Ba4Hg2Te3 in P-3m1 by r2SCAN+rVV10 → total solar absorptance of a smooth, flat surface 74 %, −Re(ε)/Im(ε) at a wavelength of 1064 nm 0.00, reflectivity R(λ = 1064 nm) 20 %, light transmittance τ_v of a layer of thickness 10 nm under daylight illumination 60 %, polarised reflectance contrast ΔR at 1064 nm 7 points
niobium phosphide NbP₃ in Pnma by r²SCAN → volume 16 A^3/atom
ordered Ga₀.₅Al₀.₅N in P3m1 by r2SCAN+D4 → net magnetic moment μ 0.0 Bohr magnetons per atom
intermetallic PtZnSn in F4̄3m by r2SCAN+rVV10 → net magnetic moment μ 0.0 Bohr magnetons per atom
RbVTeO₆ in P1 by r²SCAN → static k value 39
KNb(BO3)2 in R-3 by r²SCAN → ε_inf 3.41, wavenumber of the softest optical phonon 119 cm^-1, highest Γ-point phonon frequency including LO–TO splitting 1428 cm^-1, total hyperbolic bandwidth 465 cm^-1, wavenumber of the lowest infrared-active vibration 120 cm^-1
LiGeSbTe₃ in R3m by r2SCAN+rVV10 → volume 29 A^3/atom
K₆BaP₈O₂₀ in P1̄ by r2SCAN+rVV10 → net magnetic moment μ 0.0 Bohr magnetons per atom
ordered BiI₀.₅Br₀.₅ in C2/m by r2SCAN+rVV10 → electron density-of-states effective mass 0.32 m_0, effective electron mass m_n* in the direction of lowest mass 0.12 m_0, largest principal value of the conduction-band effective mass tensor 1.59 m_0, energy of the next band above the CBM at the same k-point, relative to the CBM 0.77 eV, hole density-of-states effective mass 1.14 m_0, minimum eigenvalue of the hole effective-mass tensor 0.37 m_0
Pt3ZrTi2S12 in P-31m by r2SCAN+rVV10 → calculated density 5.40 g/cm³, cohesive energy per atom 4.97 eV/atom
indium sulfide InS in Fm3̄m by PBEsol → net magnetic moment μ 0.0 Bohr magnetons per atom
stannite Cu₂MgSnSe₄, element: Sn by r2SCAN+rVV10 → range of ¹¹⁹Sn Mössbauer isomer shifts across sites 0.00 mm/s, ¹¹⁹Sn Mössbauer quadrupole splitting ΔE_Q 0.01 mm/s